Simulation summary

| Crystal | Symmetry | Case | Functional | Result |
|---|---|---|---|---|
| calcium gold germanide (CaAu3Ge) | P4/nmm | - | r2SCAN+rVV10, from the Fermi surface | average plasma frequency ω_p 4.57 eV |
| Ba3Sr4O7 | R-3m | - | HSE06 | total (electronic + ionic) dielectric constant 28 |
| Zn2SiO4 phase III | - | - | r2SCAN | G 38 GPa; modulus of elasticity in tension 99 GPa |
| Sc4SeS5 | Cm | temperature: 600, bands: hse06, carriers: electrons, doping: 19 | phonons at Γ and the response to a field (r2SCAN) | static dielectric constant ε_s (AMSET input) 20.8; effective polar phonon energy 43 meV |
| MgP4 | P21/c | - | HSEsol | magnetic moment 0.0 μ_B/atom |
| magnesium cadmium telluride (Mg3CdTe4) | P-4m2 | - | r2SCAN+rVV10 | magnetic moment 0.0 μ_B/atom |
| Fe11Co5 | P4/mmm | (211) surface | r2SCAN | surface energy σ 2.9 J/m² |
| Mg3TeO6 | R-3 | temperature: 300, mass of: Mg, mass: 114.8 | Boltzmann equation in r2SCAN, with Mg's mass set to 114.8 | share of κ_lat due to interband phonon tunnelling at room temperature (r2SCAN, Boltzmann equation, mass substitution on one element) 6.18 %; r2SCAN BTE 4ph share of heat-carrying phonon scattering at room temperature with mass substitution on one element 6.8 %; phonon MFP at 50% κ_L accumulation at room temperature from the r2SCAN BTE with the atomic mass of one element modified 66.5 nm; lattice thermal conductivity along the a axis at room temperature from the Boltzmann transport equation in r2SCAN with the atomic mass of one element changed 6.69 W/mK; b-axis lattice thermal conductivity at room temperature (BTE, r2SCAN) with the atomic mass of one element changed 6.69 W/mK; r²SCAN Boltzmann transport lattice thermal conductivity κ_lat along c at room temperature with an artificial mass for one element 6.11 W/mK |
| lead silicide (PbSi3) | P-4m2 | (110) face | r2SCAN | surface energy σ 0.8 J/m² |
| Dy3P2Se | P-3m1 | - | linear response in r2SCAN | electron-phonon interaction constant λ 0.18 |
| Cd5Se4S | I-4 | temperature: 300, mass of: Cd, mass: 24.3 | Boltzmann equation in r2SCAN+rVV10, with Cd's mass set to 24.3 | share of κ_lat due to interband phonon tunnelling at room temperature (r2SCAN, Boltzmann equation, mass substitution on one element) 2.19 %; r2SCAN BTE 4ph share of heat-carrying phonon scattering at room temperature with mass substitution on one element 24.6 %; phonon MFP at 50% κ_L accumulation at room temperature from the r2SCAN BTE with the atomic mass of one element modified 135.6 nm; lattice thermal conductivity along the a axis at room temperature from the Boltzmann transport equation in r2SCAN with the atomic mass of one element changed 6.80 W/mK; b-axis lattice thermal conductivity at room temperature (BTE, r2SCAN) with the atomic mass of one element changed 6.80 W/mK; r²SCAN Boltzmann transport lattice thermal conductivity κ_lat along c at room temperature with an artificial mass for one element 5.67 W/mK |
| orthorhombic MgSiN2 | - | - | r2SCAN | heat of formation -1.4 eV per atom |
| Ag2MgGeS4(010) | Pc | - | r2SCAN | surface energy σ 0.4 J/m² |
| BaLa4Ti4O15 | P3c1 | - | r2SCAN | heat of formation -3.6 eV per atom |
| FeBi2 | I4/mcm | - | r2SCAN | density 11.04 g/cc; E_compound − E_competing phases 361 meV atom⁻¹; crystal binding energy relative to isolated atoms 2.71 eV per atom; density of states at the Fermi level 0.66 per eV per atom |
| Be2InSbN4 | Pmn21 | temperature: 300, mass of: Be, mass: 24.3 | Boltzmann equation in r2SCAN, with Be's mass set to 24.3 | r2SCAN Boltzmann-transport lattice thermal conductivity κ_lat at room temperature, averaged over x, y and z, with the mass of one element artificially changed 8.65 W/mK; lattice thermal conductivity along the most conductive direction at room temperature (BTE, r2SCAN, atomic mass of one element changed) 10.30 W/mK; smallest principal component of the lattice thermal conductivity tensor at room temperature from the Boltzmann transport equation with r²SCAN and a modified mass for one element 7.52 W/mK; ratio of κ_ph along the most conductive direction to that along the least conductive at room temperature with one element assigned a different mass (Boltzmann transport, r²SCAN meta-GGA) 1.37; mean phonon thermal conductivity of the isotopically pure crystal at room temperature from the Boltzmann transport equation in r2SCAN, with the mass of one element altered 8.68 W/mK; mean relative phonon linewidth at room temperature (BTE, r2SCAN, one element's mass changed) 1.68 % |